Computed values

Calculations on SnLa2TiO6 (space group R-3) with PBEsol (remark: doubtful) yield an average electron effective mass of 2.49 m₀. With LDA (VWN), we obtain for ordered InCl0.5I0.5 (space group Amm2, #38) (+2.4% biaxial strain in the (001) plane) an average electron effective mass of 0.27 m₀. With LDA, we obtain for ZrSi5N8 (space group I-4, #82) (+0.75% biaxial strain in the (001) plane) (remark: doubtful) an average electron effective mass of 1.23 m₀. Calculations on NaBaZrBiO6 (space group F-43m, #216) with PBE yield an average electron effective mass of 0.34 m₀. Calculations on Ba4GaTaO8 (space group C2/m, #12) (+2.4% uniaxial strain along [100]) with PBE (remark: doubtful) yield an average electron effective mass of 1.54 m₀. Calculations on GeSi2O6 (space group C2, #5) (+1.6% uniaxial strain along [001], other dimensions held) with PBEsol yield an average electron effective mass of 0.53 m₀. With r²SCAN, we obtain for GeTiO4 (space group F-43m, #216) (on the lattice of GeSiO4) an average electron effective mass of 0.71 m₀. Calculations on a sheet of TiSSe (on the lattice of HfSSe) with PBEsol (remark: doubtful: the gap is so narrow that the bands may be inverted) yield an average electron effective mass of 1.04 m₀. With LDA, we obtain for ordered GeS0.25Se0.75 (space group Pm, #6) (-1.6% biaxial strain in the (001) plane) (remark: doubtful: the k-points may have missed a band edge, or a crossing of bands) an average electron effective mass of 0.21 m₀. With PBE, we obtain for MgZn6O7 (space group Cm, #8) an average electron effective mass of 0.17 m₀. With LDA, we obtain for Y3In5N8 (space group Cmm2, #35) (+1.2% biaxial strain in the (001) plane) an average electron effective mass of 0.18 m₀. Calculations on Sc2InGaN4 (space group Pmm2, #25) (+1% biaxial strain in the (001) plane) with PBE yield an average electron effective mass of 0.33 m₀.